r²SCAN+rVV10 predicts that a WSi$_2$(101)/BaBiO$_3$(010) stack has a shortest interatomic distance across the interface of 1.64 Å and an interface dipole Δ of 0.592 eV.

r²SCAN+rVV10 gives an Y$_2$BiO$_2$(101)/Dy$_2$O$_3$(110) stack a shortest interatomic distance across the interface of 2.12 Å and an interface dipole Δ of 0.124 eV.